Calculated properties

[r²SCAN+rVV10] Y2HfZrSb2 in Immm, orthorhombic: volume = 24.9 Å³ per atom
[AM05] NaGeO6I in P312, trigonal, (0001) biaxial strain, ε = -3%: E_strained − E_unstrained = 23.86 meV atom⁻¹, mean in-plane stress σ_∥ (positive = tensile) = -9.832 GPa
[r²SCAN+rVV10] 3R-molybdenum diselenide, under uniaxial strain of -2.4% in the [0001] direction: calculated E_g^dir = 1.538 eV; vs expt.: unstrained MoSe2 (2H, P63/mmc): smallest direct gap 1.6 eV
[MS1] ScIrGa5 in P4/mmm: volume = 17.0 Å³ per atom